DFT results

## Ra2PCl in R-3m, rhombohedral
hybrid DFT (HSE06) results
theoretical min. direct gap: 1.89 eV
bandgap calculated with spin–orbit coupling (SOC): 1.75 eV
theoretical lowest direct energy gap with spin–orbit effects: 1.75 eV

## MnBaSbF in P4/nmm, tetragonal
hybrid DFT (HSE06) results
theoretical min. direct gap: 1.55 eV
bandgap calculated with spin–orbit coupling (SOC): 1.45 eV

## TlK3Br4 in I4/mmm, tetragonal
hybrid DFT (HSE06) results
theoretical min. direct gap: 3.98 eV
bandgap calculated with spin–orbit coupling (SOC): 3.41 eV
theoretical lowest direct energy gap with spin–orbit effects: 3.41 eV

## C12H19CuN5O2S in P-1
r²SCAN+rVV10 results
theoretical min. direct gap: 1.41 eV